DFT results

ScTaO4 [Cmmm], -1% uniaxial strain along [010] by DFT (PBEsol) → ΔE vs. the undeformed cell 1.232 meV/atom, uniaxial stress σ (positive in tension) -3.000 GPa
Zr2Hf2SSe7 [P3m1], +3% (0001) biaxial strain by rev-vdW-DF2 → ΔE vs. the undeformed cell 17.60 meV/atom, average of the two in-plane principal stresses (tension taken as positive) 3.676 GPa
BaCu2SiSe4 [I222], +1.6% uniaxial strain along [100], other dimensions held by SevenNet-0 (machine-learned potential) → ΔE vs. the undeformed cell 1.462 meV/atom, uniaxial stress σ (positive in tension) 1.139 GPa
Ti2Ru4Ni2Al3Si [I4mm], -3% biaxial strain in the (001) plane, other dimensions held by PET-OMat-S (machine-learned potential) → ΔE vs. the undeformed cell 37.19 meV/atom, average of the two in-plane principal stresses (tension taken as positive) -15.83 GPa
Cu8CaBaP4 [C2/m], -0.75% (100) biaxial strain by PET-OMat-S (machine-learned potential) → ΔE vs. the undeformed cell 0.871 meV/atom, average of the two in-plane principal stresses (tension taken as positive) -1.120 GPa
Ru2SrBaO6 [Imm2], +1.5% [001] uniaxial strain, lateral dimensions fixed by PET-OMat-S (machine-learned potential) → ΔE vs. the undeformed cell 2.332 meV/atom, uniaxial stress σ (positive in tension) 3.815 GPa
RhRb2CsO4 [I-4m2], uniaxial [001] strain of -3% by CHGNet 0.3.0 (machine-learned potential) → ΔE vs. the undeformed cell 1.208 meV/atom, uniaxial stress σ (positive in tension) -0.521 GPa
Si2CP4 [Aea2], +5.4% shear strain between [010] and [100] by PET-MAD-S 1.6 (machine-learned potential) → ΔE vs. the undeformed cell 0.344 meV/atom, shear stress τ 0.181 GPa
Al2GaIn3As6 [Cm], +1.2% (001) biaxial strain by SevenNet-l3i5 (machine-learned potential) → ΔE vs. the undeformed cell 2.123 meV/atom, average of the two in-plane principal stresses (tension taken as positive) 1.061 GPa
Sc2Cu6Ge [C2/m], +1.5% uniaxial strain along [100] by r2SCAN meta-GGA (remark: doubtful) → ΔE vs. the undeformed cell 1.481 meV/atom
Sn3Rh2RuU3 [P-6], +1.5% biaxial strain in (0001), no Poisson relaxation by MACE-MPA-0 (machine-learned potential) → ΔE vs. the undeformed cell 7.843 meV/atom, average of the two in-plane principal stresses (tension taken as positive) 3.849 GPa
trirutile-type magnesium tantalate, uniaxial [110] strain of +1.5% by PET-OMat-S (machine-learned potential) → ΔE vs. the undeformed cell 2.713 meV/atom, uniaxial stress σ (positive in tension) 4.871 GPa
W4S4Te3Se [Cm], uniaxial [010] strain of -0.8% by r2SCAN+D3(BJ) → ΔE vs. the undeformed cell 0.870 meV/atom, uniaxial stress σ (positive in tension) -1.629 GPa
SnBr2 [Pnma], +1.5% uniaxial strain along [001] by r2SCAN+rVV10 → ΔE vs. the undeformed cell 0.209 meV/atom, uniaxial stress σ (positive in tension) 0.162 GPa
NiAl [C2/m], +3% biaxial strain in (001), no Poisson relaxation by MACE-MPA-0 (machine-learned potential) → ΔE vs. the undeformed cell 22.43 meV/atom, average of the two in-plane principal stresses (tension taken as positive) 8.547 GPa
Pt3Te2 [R32], +0.75% (11-20) biaxial strain by PET-OMat-S (machine-learned potential) → ΔE vs. the undeformed cell 1.129 meV/atom, average of the two in-plane principal stresses (tension taken as positive) 1.082 GPa
AuPbBi [P3m1], +2% biaxial strain in the (0001) plane, other dimensions held by PET-OMat-S (machine-learned potential) → ΔE vs. the undeformed cell 2.886 meV/atom, average of the two in-plane principal stresses (tension taken as positive) 0.475 GPa
BiLaO4 [C2/c], +1% [010] uniaxial strain, lateral dimensions fixed by MACE-MPA-0 (machine-learned potential) → ΔE vs. the undeformed cell 0.687 meV/atom, uniaxial stress σ (positive in tension) 1.427 GPa
Tl3AgNa2S6 [C2/m], +1.5% (001) biaxial strain by r2SCAN meta-GGA → ΔE vs. the undeformed cell 3.067 meV/atom, average of the two in-plane principal stresses (tension taken as positive) 1.477 GPa
bismuth sulfide [Pccn], +1.6% (001) biaxial strain by r2SCAN meta-GGA → ΔE vs. the undeformed cell 1.719 meV/atom, average of the two in-plane principal stresses (tension taken as positive) 0.613 GPa
Ru2MoZr3Si3 [Amm2], uniaxial [001] strain of -1.5% by r2SCAN meta-GGA → ΔE vs. the undeformed cell 3.377 meV/atom, uniaxial stress σ (positive in tension) -4.239 GPa
monoclinic HfO2 [P21/c], +4.5% shear strain between [010] and [001] by PET-MAD-S 1.6 (machine-learned potential) → ΔE vs. the undeformed cell 7.153 meV/atom, shear stress τ 4.401 GPa
In3AgHf4 [I4/mmm], +1% (100) biaxial strain by PET-OMat-S (machine-learned potential) → ΔE vs. the undeformed cell 1.412 meV/atom, average of the two in-plane principal stresses (tension taken as positive) 0.985 GPa
CaAl2S4 [I422], +0.8% uniaxial strain along [100] by PET-OMAD-S (machine-learned potential) → ΔE vs. the undeformed cell 0.156 meV/atom, uniaxial stress σ (positive in tension) 0.310 GPa